{"formula": "Cu3CaSr", "sg": "Cmcm, no. 63", "xc": "DFT (r2SCAN)", "worst-axis ρ_0λ [×10⁻¹⁶ Ω m²]": 20.8}
{"formula": "CeTeCl", "sg": "Pnma", "xc": "r2SCAN+rVV10", "K_0 [GPa]": 62}